* BN in F-43m, B on N's site, charge 0, spin 1, about Cs symmetry, nucleus: B with 3 N at 1.53 to 1.57 Å and 1 B at 1.66 Å, 1.66 Å from the atom with the most spin: HSE06 (remark: the ground state is unsure) nuclear quadrupole coupling constant of ¹¹B -0.93 MHz, EFG asymmetry (Vxx − Vyy)/Vzz 0.45, site spin magnetisation (Voronoi-cell integration) 0.146 electrons, s-orbital spin population in the atom's PAW sphere 0.015 electrons, site-projected net spin of p character (PAW sphere) 0.096 electrons
* alpha-gallium mononitride, nearest-neighbor Al_Ga–B_Ga pair, charge +1, spin 1/2, about Cs symmetry, nucleus: B with 3 N at 1.53 Å, part of the defect, 2.77 Å from the atom with the most spin: r2SCAN on HSE06 geometries nuclear quadrupole coupling constant of ¹¹B 3.64 MHz, site spin magnetisation (Voronoi-cell integration) -0.003 electrons